Formula, System, Functional, Lowest sum of Hirshfeld atomic spin populations over one methoxido ligand, Highest single-ligand methoxide spin population (Hirshfeld analysis)
gaseous TiPh(OMe)3⁻, "doublet, anion of: trimethoxo(phenyl)titanium", ωB97X-D3(BJ), 0.01, 0.04